Simulation summary

When a vacancy of O next to a vacancy of Zn in InGaZnO4 (space group P2/m) (with its cations ordered, in its lowest form at each charge) is calculated with HSEsol (remark: not checked against measurements), the (2+/1+) charge transition level above the VBM is 0.92 eV, the rate of change with pressure of E_T − E_V for the (+2/+1) level is -10 meV/GPa and the ∂(E_CBM − ε(+2/+1))/∂P is 33 meV/GPa.

When Ag on Si's site in β-Si3N4 (space group P63/m) is calculated with r²SCAN with HSE06 band edges (remark: less sure for a partly filled d or f shell; the host's gap may be too narrow), the (1+/0) charge transition level above the VBM is 0.43 eV, the donor ionization energy (1+/0) is 5.34 eV, the acceptor ionization energy (0/1-) is 1.31 eV, the (0/1-) charge transition level below the CBM is 4.46 eV, the (1-/2-) charge transition level above the VBM is 2.24 eV and the (1-/2-) charge transition level below the CBM is 3.53 eV.

When a substitutional boron impurity at the zirconium site in ordered Hf0.5Zr0.5O2 (space group P2_1) (alloy with an ordered atomic arrangement) is calculated with HSE (remark: the host's gap may be too narrow; not checked against measurements), the (3+/2+) charge transition level above the VBM is 1.11 eV, the (3+/2+) charge transition level below the CBM is 4.64 eV, the (2+/1-) charge transition level above the VBM is 1.12 eV and the (2+/1-) charge transition level below the CBM is 4.62 eV.

When substitutional Cr on the B site (Cr_B) in freestanding monolayer h-BN is calculated with r²SCAN+rVV10 (remark: such values missed their lab check), the (1+/0) charge transition level above the VBM is -0.27 eV, the vacuum-aligned ε(+1/0) is -6.32 eV, the acceptor ionization energy (0/1-) is 4.54 eV and the vacuum-aligned ε(0/-1) is -1.50 eV.

When interstitial Mg in a-SiOₓ with stoichiometry parameter x = 1.5 (lowest-energy site per supercell, averaged over supercells) is calculated with HSE06 on r²SCAN geometries (remark: not checked against measurements; the glass is a bond-switching model), the (2+/0) charge transition level above the VBM is 1.71 eV.

When a substitutional titanium impurity at the zirconium site in m-zirconia is calculated with r²SCAN with HSE06 band edges (remark: less sure for a partly filled d or f shell; a charge may not be stable; the host's gap may be too narrow; this method missed its lab check), the (1-/2-) charge transition level above the VBM is 4.92 eV and the (1-/2-) charge transition level below the CBM is 0.28 eV.

When a phosphorus interstitial in zinc-blende ZnSe (space group F-43m) is calculated with r²SCAN with HSE06 band edges (remark: a lower state may be missing; a charge may not be stable; the host's gap may be too narrow), the (2+/1+) charge transition level above the VBM is 0.26 eV and the (2+/1+) charge transition level below the CBM is 2.16 eV.

When F on S's site in free-standing monolayer 1T-HfS2 is calculated with r²SCAN+rVV10 (remark: a shallow level, mostly set by the cell's size; depends on the cell's size; such values missed their lab check), the (1+/0) charge transition level above the VBM is 1.42 eV, the donor ionization energy (1+/0) is 0.20 eV and the vacuum-aligned ε(+1/0) is -5.29 eV.

When a substitutional cobalt impurity at the carbon site in 3C-silicon carbide is calculated with r²SCAN with HSE06 band edges (remark: less sure for a partly filled d or f shell; this method missed its lab check), the (2+/1+) charge transition level above the VBM is 0.57 eV and the (2+/1+) charge transition level below the CBM is 1.66 eV.

When a substitutional barium impurity at the hafnium site in baddeleyite-type hafnium oxide (spin-polarized, total moment 0 μB at charge state 0 and 1 μB at charge state -1) is calculated with r²SCAN (remark: one charge is never the lowest (negative U); this method missed its lab check), the acceptor ionization energy (0/1-) is 0.70 eV and the (0/1-) charge transition level below the CBM is 3.89 eV.

We ran G0W0@r²SCAN + r²SCAN+rVV10 relaxation energies on a substitutional lead impurity at the tungsten site in 2H-tungsten diselenide (space group P6_3/mmc) (remark: spin-orbit coupling matters here, and is left out; not converged with the cell's size; not checked against measurements) and found that its (1-/2-) charge transition level above the VBM is 1.13 eV.

We ran HSE06 on r²SCAN geometries on an extra La atom in amorphous hydrogenated SiC (SiC:H) containing 42% H (lowest-energy site per supercell, averaged over supercells) (remark: not checked against measurements; the glass is a bond-switching model) and found that its (3+/1+) charge transition level above the VBM is 0.56 eV.